First-principles data

Q: What does phonons at Γ and the response to a field (r2SCAN+rVV10) give for GeSbTe (space group Pnna) (temperature: 600, bands: hse06, carriers: electrons, doping: 19)?
A: The static relative permittivity supplied to AMSET is 15.4 and the effective polar optical phonon energy ħω_po is 7 meV.

Task: estimate the phonons at Γ and the response to a field (r2SCAN) result for AuAlSi2As4 (space group I-4) (temperature: 600, bands: hse06, carriers: electrons, doping: 19).
Answer: static relative permittivity supplied to AMSET 15.7 and effective polar optical phonon energy ħω_po 41 meV

Q: What does phonons at Γ and the response to a field (r2SCAN) give for Ba3C4N2 (space group P21/c) (temperature: 900, bands: hse06, carriers: electrons, doping: 19)?
A: The static relative permittivity supplied to AMSET is 24.6 and the effective polar optical phonon energy ħω_po is 27 meV.

Task: estimate the phonons at Γ and the response to a field (r2SCAN) result for NaLi2BaYCd2Sb4 (space group P21/m) (temperature: 600, bands: hse06, carriers: electrons, doping: 19).
Answer: static relative permittivity supplied to AMSET 23.8 and effective polar optical phonon energy ħω_po 19 meV

Task: estimate the phonons at Γ and the response to a field (r2SCAN) result for La6TeO12 (space group R-3) (temperature: 900, bands: hse06, carriers: electrons, doping: 19).
Answer: static relative permittivity supplied to AMSET 17.3 and effective polar optical phonon energy ħω_po 60 meV

Q: What does phonons at Γ and the response to a field (r2SCAN+rVV10) give for tin telluride (SnTe) (space group Pnma) (temperature: 600, bands: hse06, carriers: electrons, doping: 19)?
A: The static relative permittivity supplied to AMSET is 38.1 and the effective polar optical phonon energy ħω_po is 17 meV.

Task: estimate the phonons at Γ and the response to a field (r2SCAN+rVV10) result for CdSb2 (space group I4122) (temperature: 600, bands: hse06, carriers: holes, doping: 19).
Answer: static relative permittivity supplied to AMSET 26.5 and effective polar optical phonon energy ħω_po 9 meV

Task: estimate the phonons at Γ and the response to a field (r2SCAN+rVV10) result for BiSbTe3 (space group P21/m) (temperature: 600, bands: hse06, carriers: holes, doping: 19).
Answer: static relative permittivity supplied to AMSET 89.9 and effective polar optical phonon energy ħω_po 16 meV

Task: estimate the phonons at Γ and the response to a field (r2SCAN+rVV10) result for ScSnS3 (space group R-3) (temperature: 300, carriers: holes, doping: 19).
Answer: static relative permittivity supplied to AMSET 34.5 and effective polar optical phonon energy ħω_po 30 meV

Q: What does phonons at Γ and the response to a field (r2SCAN+rVV10) give for Rb2Na2Sn2Sb2BrCl (space group R3m)?
A: The static relative permittivity supplied to AMSET is 10.2 and the effective polar optical phonon energy ħω_po is 19 meV.

Q: What does phonons at Γ and the response to a field (r2SCAN) give for Pt3SnO8 (space group P21/c) (temperature: 900, bands: hse06, carriers: electrons, doping: 19)?
A: The static relative permittivity supplied to AMSET is 12.9 and the effective polar optical phonon energy ħω_po is 48 meV.

Task: estimate the phonons at Γ and the response to a field (r2SCAN+rVV10) result for Ir2Si3S3 (space group R-3) (temperature: 900, bands: hse06, carriers: holes, doping: 19).
Answer: static relative permittivity supplied to AMSET 14.6 and effective polar optical phonon energy ħω_po 47 meV

Q: What does phonons at Γ and the response to a field (r2SCAN+rVV10) give for Sb2Te2S (space group R3m) (temperature: 300, bands: hse06, carriers: holes, doping: 19)?
A: The static relative permittivity supplied to AMSET is 536.6 and the effective polar optical phonon energy ħω_po is 20 meV.

Task: estimate the phonons at Γ and the response to a field (r2SCAN+U) result for BaCu2O2 (space group I41/amd) (temperature: 900, bands: hse06, carriers: electrons, doping: 19).
Answer: static relative permittivity supplied to AMSET 13.8 and effective polar optical phonon energy ħω_po 25 meV

Q: What does phonons at Γ and the response to a field (r2SCAN) give for CaSnN2 (space group Fd-3m) (temperature: 600, bands: hse06, carriers: holes, doping: 19)?
A: The static relative permittivity supplied to AMSET is 21.1 and the effective polar optical phonon energy ħω_po is 73 meV.

Task: estimate the phonons at Γ and the response to a field (r2SCAN) result for Rb2GaAlSn4 (space group Cc) (temperature: 600, bands: hse06, carriers: holes, doping: 19).
Answer: static relative permittivity supplied to AMSET 22.6 and effective polar optical phonon energy ħω_po 5 meV